With r2SCAN, we obtain for Ge<sub>2</sub>PdPt<sub>2</sub> in Amm2, no. 38 (under an applied pressure of 2.5 GPa) a volume of 15.8 A^3/atom.